1. Rb2AgBr3 (Pnma): r²SCAN+rVV10 calculated band gap 3.2 eV
2. monoclinic AlPoBr (P2_1/c, No. 14), T/K = 600: r²SCAN+rVV10 lattice thermal conductivity along the b axis 0.76 W/mK